Simulation summary

PBEsol ΔSCF on r²SCAN+rVV10 geometries predicts that a surface Mo atom (bonded to H, O and 10 Mo; 1.1 Å below the adsorbate-free surface's top heavy atom) beside intact adsorbed SiH3(NiPr2) on p(2×1)-O/Mo(110) (0.5 ML, threefold hollow) (adsorption density 0.89 nm⁻²) (remark: its lab check passed, but had no case like this; at best metastable, as a reacted form is lower) has a Mo 3d5/2 binding energy (referenced to the Fermi level, calibrated to one measured line) of 227.99 eV and a ΔEB(Mo 3d5/2) relative to the substrate line of 0.09 eV.